{"compound": "Zr3Ti6SbO20", "space_group": "P2", "method": "r²SCAN", "shear modulus [GPa]": 81, "Young's modulus [GPa]": 212}